Simulation summary

PET-MAD-S 1.6 (machine-learned potential) predicts that BaCu2InSe3S in Cm (-3% uniaxial strain along [010]) has a V/N of 24.6 Å³ per atom.